Calculated properties

Gd2O3 (space group P6/mmm) was studied in rigid-ion Morse (force field), where its structural energy difference relative to the P-3m1 form equals 80.91 meV/atom.
lanthanum(III) oxide (La2O3) (space group P6/mmm, no. 191) (initial structure: P321) was studied in GGA-PBE (remark: doubtful: it includes the strain energy of another functional's geometry), where its structural energy difference relative to the P-3m1 form equals 207.7 meV/atom.
Within LDA, zincblende Sn0.5Ge0.5 is found to have a structural energy difference relative to the P-3m1 form of -93.99 meV/atom.
HgZnSe2 (space group P-4m2) was studied in r2SCAN+rVV10 (remark: doubtful: it includes the strain energy of another functional's geometry), where its structural energy difference relative to the P-3m1 form equals -140.7 meV/atom.
zincblende Si0.5Sn0.5 was studied in GFN1-xTB (tight binding), where its structural energy difference relative to the P-3m1 form equals 128.8 meV/atom.
Li2AgF3 (space group C2/m, no. 12) was studied in r²SCAN (remark: doubtful: it includes the strain energy of another functional's geometry), where its structural energy difference relative to the P-3m1 form equals 72.01 meV/atom.
Within PBE+D4, rocksalt bismuth monoselenide (remark: doubtful: it includes the strain energy of another functional's geometry) is found to have a structural energy difference relative to the P-3m1 form of 145.2 meV/atom.
Within r²SCAN, Ce2HfO6 (space group Immm, no. 71) (remark: doubtful: it includes the strain energy of another functional's geometry) is found to have a structural energy difference relative to the P-3m1 form of 8.48 meV/atom.
yttrium(III) oxide (Y2O3) (space group P6/mmm, no. 191) (initial structure: P321) was studied in r²SCAN (remark: doubtful: it includes the strain energy of another functional's geometry), where its structural energy difference relative to the P-3m1 form equals 190.1 meV/atom.
TaNbC2 (space group R-3m) was studied in AM05 (remark: doubtful: it includes the strain energy of another functional's geometry), where its structural energy difference relative to the P-3m1 form equals -2.22 meV/atom.
MoRu (space group Pm-3m, no. 221) was studied in vdW-DF-cx (remark: doubtful), where its structural energy difference relative to the P-3m1 form equals 237.4 meV/atom.